When trisilylamine adsorbed on fluorinated rutile TiO2(110), with 5.2 terminal F and 5.2 bridging F per nm² (coverage 0.87 per nm², reacted: split into Si3NH7F2 (with F2 from the surface, unbound) and H2 (unbound), 2 Si-H bonds opened and 1 H-H bond formed) is calculated with RPBE-D3//r2SCAN+rVV10 (remark: not checked against measurements; electrons probably enter the slab's conduction band, so it's sensitive to the cell and method; depends on the slab's thickness; the surface is metastable, as it has a lower form; other products may be lower), the reactive adsorption energy E_ads vs. gas-phase adsorbate (more negative = stronger binding) is -2.99 eV.
When H at the Σ5 (210)[001] symmetric tilt grain boundary in fcc Ag (one solute atom per 0.75 nm²) is calculated with RPBE (remark: only its sign in r2SCAN was checked against measurements), the Rice-Wang embrittlement energy per solute atom, signed negative for embrittlers and positive for cohesion enhancers, solute at its lowest-energy site on either fracture surface is -0.33 eV.
We ran r²SCAN on an In atom (neighbours O at 2.14, 2.17, 2.18 and 2.18 Å; H at 2.38 Å; nearest metal Zn at 2.75 Å; 2.02 Å from the defect) with the most spin in its sphere at an O vacancy holding one H (charge 0; as H on metal; the missing O was bonded to 3 In and 1 Zn; nearest metals Zn at 1.9 Å, In at 2.0 Å, In at 2.3 Å, In at 2.6 Å and Zn at 3.7 Å) in amorphous In-Ga-Zn oxide (In:Ga:Zn = 1:1:2) (remark: a learned potential made the glass; it may ionize in a larger cell; this form is never the stable one in HSE06) and found that its N_s↑ − N_s↓ in the atom's PAW sphere is 0.146 electrons, its p spin population ρ_p inside the atom's PAW sphere is 0.053 electrons and its n_d↑ − n_d↓ in the atom's PAW sphere is 0.003 electrons.
When an O atom (bonded to 2 Ga and 1 Zn at 1.84 to 1.94 Å) in amorphous Ga-Zn-O with Ga:Zn = 1:5 (pristine structure from quench run 7) is calculated with HSE06 on r2SCAN geometries (remark: such values missed their lab check; a learned potential made the glass), the oxygen-17 quadrupolar coupling C_Q is 5.65 MHz.
When adsorbed Cl on SiCl-precovered (3.8 nm⁻²) Ni-terminated δ-Ni2Si(100) (cell axes ordered b < a < c) (1.05 nm² of surface per periodic cell) is calculated with rev-vdW-DF2, the d(Cl_ads–Ni_surf), shortest is 2.28 Å.
We ran r2SCAN molecular dynamics on one impact of a neutral 25 eV Ar atom on SiO2 in the α-cristobalite phase with 4.9 Cl atoms per nm² on its (101) facet (normally incident, aimed 1.52 Å from Cl at height 1.5 Å and 1.48 Å from Si at depth 0.5 Å, substrate temperature 0 K, depths relative to the highest substrate atom, negative above it) (remark: one trajectory, not a mean) and found that its ΔPE at 1.2 fs is -0.01 eV, its ΔPE at 7.1 fs is 0.07 eV, its ΔPE at 13 fs is 0.78 eV, its ΔPE at 19 fs is 3.54 eV, its ΔPE at 25.3 fs is 7.01 eV and its ΔPE at 26.7 fs is 7.12 eV.
We ran HSE06 on r2SCAN+rVV10 geometries on a free-standing (010) film of 6 cation layers cut from polar orthorhombic (Pca21) Hf0.5Zr0.5O2 (polar axis c, Hf and Zr in alternate planes, with 1 × (O replaced by NH) on each face per 27 Å² cell) (remark: not checked against measurements; the bare film is only metastable; sensitive to the arrangement of H) and found that its ionisation energy change ΔIE from the bare film (bulk band-edge reference, two-face average) is -0.86 eV.
When an intermediate of the gas-phase ligand exchange Co(tmeda)Cl2 + AlH(CH3)2 → CoH(tmeda)Cl + Al(CH3)2Cl (quartet, with both the old and the new bonds; tmeda: tetramethylethylenediamine) is calculated with PBE0-D3(BJ)//ωB97X-D3(BJ) (remark: not checked against measurements), the 298 K enthalpy referenced to the isolated reactants is -120.9 kJ mol⁻¹.